Calculated properties

TaSiAs (P4/nmm) by HSE06 => theoretical band gap 0.00 eV
hexagonal FeInO3 by r²SCAN+U => μ₀M (noncollinearity allowed) 0.00 T, net magnetic moment per magnetic atom with unconstrained spin directions 0.00 μ_B
NiMnS2 (Pmc21) by HSE06 => theoretical smallest valence-to-conduction band separation at the same k-point 1.16 eV
LuCd2TaO6 (C2/m) by r²SCANh => volume 12.7 Å³/atom
La2YScO6 (P2_1/c) by PBE => magnetic moment 0.00 μB/atom
CsBa2Br5 (P2_1/c) by the Bethe-Salpeter equation (on r²SCAN's bands) => S_1 exciton binding energy (BSE) 0.758 eV, energy of the first non-dark singlet exciton relative to the lowest singlet 14 meV, ΔE_ST 70.7 meV
AgGaP2S6 (P2/c) by r²SCAN+rVV10 => volume 20.7 Å³/atom
monoclinic neodymium oxide by r²SCAN => ΔE_f -3.61 eV/atom; vs measured: Nd2O3 (P-3m1): formation enthalpy -1809.4 kJ/mol, or -3.7506 eV/atom (298 K)
Cu2TiAl (Fm-3m) by r²SCAN => bulk modulus K 150 GPa
double perovskite LiLa2SbO6 by r²SCANh => theoretical smallest valence-to-conduction band separation at the same k-point 6.25 eV, theoretical E_gap with SO coupling 5.97 eV, ρ_calc 6.53 g/cm^3, energy above the convex hull of competing phases -13 meV per atom
KCuZnF6 (R-3) by r²SCAN => ΔE_f -2.31 eV/atom
Fe4BN4 (I-4) by r²SCAN => magnetic moment 0.00 μB/atom
BaSc2O4 (Cmcm) by PBE => magnetic moment 0.00 μB/atom
damiaoite (PtIn2) by the RPA on formation and cohesion (on PBEsol's orbitals) (remark: from fcc In) => RPA-calculated E_form -0.53 eV/atom
Y4Pt3 (I-43d) by PBE => volume 23.9 Å³/atom
LiTaN2 (Fd-3m) by r²SCAN => shear modulus 124.7 GPa, E-modulus 303 GPa
BaMnBiAs (I4/mmm) by r²SCAN => ρ_calc 6.76 g/cm^3, energy above the convex hull of competing phases 43 meV per atom, cohesive energy (E_coh) 3.48 eV/atom, density of states at the Fermi level 0.06 per eV per atom
BaMgSbF (P4/nmm) by r²SCAN => ΔE_f -2.21 eV/atom
sodium yttrium carbonate (R-3) by HSE06 => theoretical smallest valence-to-conduction band separation at the same k-point 6.89 eV, ρ_calc 3.13 g/cm^3, energy above the convex hull of competing phases -2 meV per atom
CeWFeB6 (Imm2) by r²SCAN => ΔE_f -0.49 eV/atom
Cs4Pt3Cr3S8 (Cmm2) by PBE => ΔE_f -0.80 eV/atom
KHgP (P6_3/mmc) by r²SCAN+rVV10 => ΔE_f -0.39 eV/atom
strontium hexafluorotitanate (R-3) by HSE06 => theoretical smallest valence-to-conduction band separation at the same k-point 7.28 eV
Gd5H7S4 (R3m) by PBE => ρ_calc 6.70 g/cm^3, energy above the convex hull of competing phases -7 meV per atom, cohesive energy (E_coh) 4.22 eV/atom
LuCoGa4Al (P4/mmm) by r²SCAN => magnetic moment 0.00 μB/atom
BiFeO3 (P4mm) by r²SCAN linear response, Monte Carlo => T_N (linear response) 409 K; vs measured: BiFeO3 (R3c): Néel temperature 370 °C (G-type)
CrOsO4 (I4_1md) by r²SCAN+U => ρ_calc 8.14 g/cm^3
Co4NiRu (P-6) by r²SCAN => ρ_calc 9.70 g/cm^3, energy above the convex hull of competing phases 106 meV per atom, cohesive energy (E_coh) 4.88 eV/atom, density of states at the Fermi level 1.04 per eV per atom
LaHTe (P-6m2) by r²SCAN => ΔE_f -1.49 eV/atom
NaTi2VO6 (Amm2) by r²SCAN (remark: the magnetic order is undecided) => maximum magnetic moment on an individual atom 1.40 μ_B, volume magnetization μ_0M 0.19 T, energy of the lowest non-ferromagnetic order relative to the ferromagnetic state 0.0 meV per magnetic atom
LiMg6GaO8 (P4/mmm) by HSE06 => theoretical band gap 4.52 eV
SnSiP2 (I-42d) by HSE06 => theoretical band gap 0.00 eV